Simulation summary

r2SCAN with a full core hole run on non-crystalline InGaZnO4 formed by cooling at 270 kelvin per picosecond, O atom (neighbours Ga at 1.84 Å (which has 4 O), Zn at 1.97 Å (4 O), In at 2.08 Å (6 O)), sample 6, generated by quenching, no defect introduced, smeared by 1 eV, energy axis anchored to the peak position measured for ZnO (remark: such values missed their lab check; a learned potential made the glass) finished: rising-edge energy at 0.25 Mb in the O K-edge absorption spectrum = 531.77 eV, O K-edge XAS centroid (528–548 eV) = 538.95 eV, photon energy of the 1st of 3 absorption maxima at the oxygen K edge = 533.8 eV, energy of the 2nd of 3 peaks in the O K-edge XANES = 538.1 eV, energy of the 3rd of 3 peaks in the O K-edge XAS spectrum = 544.4 eV